{"compound": "trigonal K2PbSnAs2", "space_group": "P3m1", "method": "r²SCAN", "remark": "without LO-TO splitting", "highest Γ-point phonon frequency [1/cm]": 209}